Computed values

r²SCAN+D3(BJ) gives orthorhombic chlorogermane (#36) (at 2 GPa) (remark: doubtful) a hole effective mass (harmonic mean over directions) of 1.081 m0.
r2SCAN gives orthorhombic BaCr₂O₅ (#59) a maximum local spin moment of 1.592 μB.